Computed values

When copper zinc tin sulphide in Pmn21, No. 31 is calculated with r2SCAN, the ρ is 4.60 g/cm³, the E_compound − E_competing phases is 10 meV/atom and the cohesive energy is 3.61 eV atom⁻¹. In the lab, Cu2ZnSnS4 (tetragonal) shows a density of 4.55 g/cm³ (calculated from X-ray cell).
We ran r2SCAN with independent particles and HSE06's gap, where absorption reaches 1 per μm on CaSiP2 in I-42d, No. 122 (remark: by direct transitions alone, 0.80 eV above the indirect gap) and found that its photon energy at α = 1 × 10⁴ cm⁻¹ is 2.80 eV.
We ran r2SCAN on TbMoFe11 in Imm2, No. 44 (remark: 4f moments left out) and found that its largest local moment is 2.95 μ_B, its μ_0M_s is 1.74 T, its unsigned degree of spin polarisation at EF is 4 % and its energy of the lowest non-ferromagnetic order relative to the ferromagnetic state is 63 meV per magnetic atom.
When Ba2NdAlO5 in P21, No. 4 is calculated with r2SCAN, the clamped-ion permittivity ε∞ computed with the r2SCAN functional is 3.74.
When LiNiSnO4 in Imma, No. 74 is calculated with Boltzmann equation in r2SCAN+U, the wave-like tunneling fraction of the lattice thermal conductivity at room temperature from the Boltzmann transport equation with r2SCAN+U is 3.49 % and the average frequency-normalised phonon broadening at room temperature from r2SCAN+U Boltzmann transport calculations is 2.35 %.
When MgTe in F-43m is calculated with AMSET without the carriers' screening of phonons (r2SCAN's bands fitted to HSE06's, with spin-orbit coupling), the POP share of the total electron scattering rate at 600 K (pure crystal) is 95 %, the n-type power factor anisotropy at 600 K (AMSET, best-axis peak over worst-axis value at the same doping) is 1.0, the AMSET-calculated best-axis power factor (PF) at 600 K, maximized over electron concentration is 9.2 μW/(cm K²), the electrical conductivity at an electron concentration of 10¹⁹ cm⁻³ and 600 K (AMSET) is 90 S/cm and the electron mobility at n = 10¹⁹ cm⁻³ and 600 K (AMSET) is 56 cm²/Vs.
We ran r2SCAN+rVV10 on Sc2MoO6 in P321, No. 150 and found that its net spin moment is 0.00 μB per atom.
We ran the study of a defect (r2SCAN, against HSE06's band edges) on Sb on Ge's site in rutile GeO2 in P42/mnm and found that its defect formation energy at mid-gap under the most favorable growth conditions is -0.12 eV.
We ran r2SCAN on Zn3Mo2O9 in P21/m, No. 11 and found that its net spin moment is 0.00 μB per atom.
We ran HSE06 on gadolinium orthotantalate in P2/c, No. 13 and found that its calculated band-gap energy is 5.67 eV.
We ran HSE06 on ScIn(BO3)2 in R-3, No. 148 and found that its calculated band-gap energy is 5.99 eV.
We ran r2SCAN+rVV10 on Sc3AsTe3 in Pm-3m, No. 221 and found that its ΔEf is -1.35 eV atom⁻¹.
When Ba2MgIn3 in Cm, No. 8 is calculated with r2SCAN, the London magnetic penetration depth of the defect-free crystal (r2SCAN plus any SOC correction) is 87 nm, the intrinsic coherence length ξ0 (r²SCAN, SOC-corrected where applicable) is 3849 nm, the product λ⟨ω²⟩ of EPC constant and mean square phonon frequency is 51.8 meV² and the logarithmic average phonon frequency ω_log in r2SCAN, including any spin-orbit correction is 9.3 meV.
When Mg2HgCdS4 in I-42m, No. 121 is calculated with r2SCAN, the largest principal value of the r2SCAN BTE lattice thermal conductivity tensor at room temperature is 4.67 W/m·K.
We ran r2SCAN+rVV10, from the optical spectrum on Ti13Ni2 in P-1, No. 2 and found that its Drude plasma frequency is 1.79 eV.
We ran phonons at Γ and the response to a field (r2SCAN) on Y3InS6 in R3 and found that its static dielectric constant used in AMSET is 16.6 and its effective polar phonon energy is 38 meV.